Computed values

h-boron nitride, B-on-N antisite defect, at the measured lattice, charge -1, spin 1/2, about C3v symmetry, nucleus: N with 3 B at 1.44 to 1.45 Å, 4.08 Å from the atom with the most spin, mean of 3 alike | HSE | smallest-magnitude principal value of the ¹⁴N hyperfine tensor: 0.17 MHz | principal component of A(¹⁴N) with the second-largest magnitude: 0.18 MHz | principal ¹⁴N hyperfine coupling constant of largest magnitude: 0.83 MHz | core contribution to A_iso(¹⁴N): -0.14 MHz
wurtzite AlN in P63mc, Ge on Al's site next to Mg on Al's site, charge +1, spin 1/2, about Cs symmetry, nucleus: N with 4 Al at 1.89 to 1.90 Å, 2.9 Å from the atom with the most spin, mean of 2 alike | HSE | smallest-magnitude principal value of the ¹⁴N hyperfine tensor: -0.84 MHz | principal component of A(¹⁴N) with the second-largest magnitude: -0.87 MHz | principal ¹⁴N hyperfine coupling constant of largest magnitude: 9.09 MHz | core contribution to A_iso(¹⁴N): -3.20 MHz
wurtzite GaN in P63mc, B on Ga's site next to Zn on Ga's site, charge 0, spin 1/2, about C1 symmetry, nucleus: N with 3 Ga at 1.93 to 1.94 Å, with the most spin | HSE | smallest-magnitude principal value of the ¹⁴N hyperfine tensor: -6.02 MHz | principal component of A(¹⁴N) with the second-largest magnitude: -6.10 MHz | principal ¹⁴N hyperfine coupling constant of largest magnitude: 107 MHz | core contribution to A_iso(¹⁴N): -38.5 MHz
o-hafnium oxide in Pca21, Al dopant on a Hf site complexed with a N dopant on an O site, charge -1, spin 1/2, on the O site with 3 Hf at a mean 2.10 Å, about C1 symmetry, nucleus: N with 1 Al at 1.97 Å and 2 Hf at 2.22 to 2.23 Å, part of the defect and with the most spin | HSE (remark: the electron may be partly the host's own) | smallest-magnitude principal value of the ¹⁴N hyperfine tensor: -15.0 MHz | principal component of A(¹⁴N) with the second-largest magnitude: -15.6 MHz | principal ¹⁴N hyperfine coupling constant of largest magnitude: 98.5 MHz | core contribution to A_iso(¹⁴N): -38.5 MHz
c-indium oxide, N dopant on an O site, charge +2, spin 1/2, about C1 symmetry, nucleus: N with 1 O at 1.39 Å and 3 In at 2.29 to 2.32 Å, part of the defect and with the most spin | HSE | smallest-magnitude principal value of the ¹⁴N hyperfine tensor: -5.27 MHz | principal component of A(¹⁴N) with the second-largest magnitude: -8.71 MHz | principal ¹⁴N hyperfine coupling constant of largest magnitude: 93.5 MHz | core contribution to A_iso(¹⁴N): -33.8 MHz